DFT results

We ran r2SCAN+rVV10 on an Al atom (in C4H10AlO; bonded to C and O, and to 3 O of the surface) of reacted AlMe2(OiPr) (split into C4H10AlO (on Ga and O) and CH3 (on Ga)) on clean β-Ga2O3(010) surface (surface concentration Γ = 0.73 nm⁻²) (remark: the surface is metastable, as it has a lower form; other products may be lower) and found that its bond length Al-C is 1.95 Å, its bond length Al-O is 1.99 Å, its shortest bond length Al-O (to the surface) is 1.82 Å, its longest bond length Al-O (to the surface) is 2.09 Å and its height above the adsorbate-free surface's top heavy atom is 1.3 Å.
When an Al atom (in CH3AlCl; bonded to C and Cl, and to 2 O of the surface) of reacted AlMe2Cl (split into CH3AlCl (on Cu and O) and CH3O (with O from the slab, with no bond to the surface)) on bare Cu2O(111) (coverage 0.81 per nm²) is calculated with r2SCAN+rVV10 (remark: another termination may be more stable; the surface is metastable, as it has a lower form; other products may be lower), the bond length Al-C is 1.93 Å, the bond length Al-Cl is 2.30 Å, the shortest bond length Al-O (to the surface) is 1.77 Å, the longest bond length Al-O (to the surface) is 1.79 Å and the height above the adsorbate-free surface's top heavy atom is 1.3 Å.